unpassivated silicon (100) in the p(2×2) tilted-dimer structure, surface Si atom (bonded to 3 Si, and to Ti of the adsorbate; 0.3 Å below the adsorbate-free surface's top heavy atom; one of 2 alike) beside reacted TiI4 (split into I3Ti (on Si) and I (on Si)), coverage 0.85 per nm²
functional: r2SCAN on r2SCAN+rVV10 geometries
remark: other products may be lower
ground-state QTAIM charge of Si: -0.19 e
Bader charge of Si with the core hole (hole charge included): -1.27 e
initial-state Si 2p3/2 CLS range over like atoms (max − min): 0.07 eV